WC run on Sr3Fe2CoO9 (space group P-3m1), Ta substituting for Sr (site 1 of 2), 1 in 9 finished: density of states within about 0.4 eV of the Fermi level = 0.336 states/eV per atom, spin polarisation near the Fermi level = -42.54 %, net spin moment of the cell = 25.41 μB, largest spin moment on one atom = 2.801 μB
rev-vdW-DF2 run on Hf3Zr2Mn (space group Cmmm), (100) surface, 7.3 Å film finished: work function = 4.34 eV
GGA-PBEsol run on Al₂B₂P₃Sb(112̄0) (space group R3m), d_slab = 7.3 Å finished: electron affinity = 4.55 eV
r2SCAN meta-GGA run on Pb₇Se₅Te₂ (space group C2/m), neutral missing lead atom (site 4 of 4), periodic cell with 42 atoms finished: theoretical widest gap near the Fermi level = 0.775 eV, theoretical gap between filled and empty levels = 0.000 eV
B3PW91 run on TaTe4 (space group Cccm) (remark: doubtful) finished: theoretical gap between filled and empty levels = 0.186 eV
r2SCAN meta-GGA run on Ti₃Al₂ intermetallic (space group R3̄m) finished: density of states within about 0.4 eV of the Fermi level = 0.625 states/eV per atom, spin polarisation near the Fermi level = -10.32 %, largest spin moment on one atom = 0.847 μB
r2SCAN meta-GGA run on Sc₂Pt₄AlSi (scandium platinum aluminum silicide) (space group Amm2), (010) surface plane, d_slab = 3.5 Å finished: work function = 3.54 eV
HSE06 hybrid DFT run on RaMn₂O₃ (radium manganese oxide) (space group C2/m), neutral interstitial fluorine, periodic cell with 36 atoms finished: theoretical widest gap near the Fermi level = 2.486 eV, theoretical gap between filled and empty levels = 2.486 eV, net spin moment of the cell = 1 μB, largest spin moment on one atom = 4.302 μB